Computed values

Formula; Space group; Case; Functional; Remark; Absorption onset (α = 1 μm⁻¹) with SOC [eV]
TlSe-type TlInS2; -; gap: HSE06, wavelength: 589, thickness: 500; PBE with spin-orbit coupling, by independent particles and with the shift to HSE06's gap, where absorption reaches 1 per μm; -; 2.39
LiAuCl2; R-3m, rhombohedral; gap: HSE06, wavelength: 589, thickness: 500; PBE with spin-orbit coupling, by independent particles and with the shift to HSE06's gap, where absorption reaches 1 per μm; by direct transitions alone, 0.88 eV above the indirect gap; 4.61
zincblende ZnTe; -; gap: HSE06, wavelength: 589, thickness: 500; PBE with spin-orbit coupling, by independent particles and with the shift to HSE06's gap, where absorption reaches 1 per μm; -; 2.08